trigonal PtPdNi₂Si₂ in P3m1
functional: PET-OMat-S (machine-learned potential)
cell volume per atom: 13 A^3/atom

tetragonal LiLa₂CuO₂Se₂ in P4̄m2
functional: DFT-PBEsol
cell volume per atom: 18 A^3/atom

AgAuCl4 in C2/c
functional: PBEsol+D3(BJ)
calculated Eg (direct): 0.545 eV

Ti3SnH in Pm-3m
functional: DFT-HSE06
cell volume per atom: 14 A^3/atom